DFT results

Calculations on a sheet of W2MoS6 (Cm) (2 layers) with PBE+D3(BJ) yield an energy of cleavage of 0.56 J m-2.

With PET-OMAD-S+D3(BJ) (machine-learned potential), we obtain for a sheet of WMoS2Se2 (Pm) (3 layers) an energy of cleavage of 0.92 J m-2.

Calculations on a two-dimensional structure of MoSTe (P6$_3$mc) (3-layer) with PBE+D3(BJ) yield an energy of cleavage of 0.86 J m-2.

With PET-MAD-S 1.6+D3(BJ) (machine-learned potential), we obtain for a sheet of InSe (R3m) (2 layers) an energy of cleavage of 0.31 J m-2.

Calculations on a two-dimensional structure of InVSe$_4$ (P2/m) (1L nanosheet) with PBE+D3(BJ) yield an energy of cleavage of 0.55 J m-2.

With rev-vdW-DF2, we obtain for an isolated sheet of t-barium tin tetrafluoride (1-layer-thick film) an energy of cleavage of 0.23 J m-2.

With MACE-MPA-0+D3(BJ) (machine-learned potential), we obtain for a two-dimensional structure of In$_2$TeSe (Cm) (2-layer) an energy of cleavage of 0.30 J m-2.

With rev-vdW-DF2, we obtain for a two-dimensional structure of CdCl2-type MnCl$_2$ (1L nanosheet) (remark: not the ground state) an energy of cleavage of 0.21 J m-2.

Calculations on a two-dimensional structure of Hf$_2$ZrS$_6$ (C2/m) (1L nanosheet) with PET-OMAD-S+D3(BJ) (machine-learned potential) yield an energy of cleavage of 0.66 J m-2.

With PBE+D3(BJ), we obtain for a sheet of Janus SnSSe (P3m1) (3 layers) an energy of cleavage of 0.36 J m-2.

With PET-MAD-S 1.6+D3(BJ) (machine-learned potential), we obtain for a two-dimensional structure of Hf$_4$TiSe$_{10}$ (C2/m) (2-layer) an energy of cleavage of 0.37 J m-2.

With PET-OMat-S+D3(BJ) (machine-learned potential), we obtain for a sheet of WSeTe (Pm) (2 layers) an energy of cleavage of 0.57 J m-2.